DFT results

SrVO3 (P21/m), (001) surface, ending in O over Sr, from the bulk band edges; r²SCAN+U; E_vac − E_VBM 3.7 eV
ZrCuSiP(112) surface (P4/nmm, #129), P termination above Zr; r2SCAN; directionally averaged tensile surface stress 2.3 N/m
YBO₂Te(120) surface (Cmc2₁, #36), Te (out of YTe) termination above O, B, Y (out of YTe) and O, from the bulk band edges; r2SCAN; E_vac − E_VBM 5.3 eV
Zr₃PbO(010) surface (Cmcm, #63), a half layer of Pb termination above 2 Zr; r2SCAN; work function 4.4 eV
chalcopyrite cadmium germanium diphosphide, antisite P on the Cd sublattice (P(Cd)), defect formation energy minimized over growth conditions; r²SCAN with HSE06 band edges; formation energy with the Fermi level at midgap 1.95 eV
Ni₃PtSi₄ (P2₁/m, #11), dilute-limit Y incorporation; r2SCAN (remark: it replaces Si; with a chemical potential of -0.31 eV for the replaced atom); enthalpy of solution from the pure element 0.17 eV
In7AlAs8 (F-43m), neutral Al vacancy, Al-rich; r²SCAN+rVV10; formation energy of the unrelaxed defect 4.44 eV
SrZrₓHf₁₋ₓO₃ (x = 0.75) (Pnma, #62), random-alloy phase; r2SCAN; enthalpy of formation -3.6 eV per atom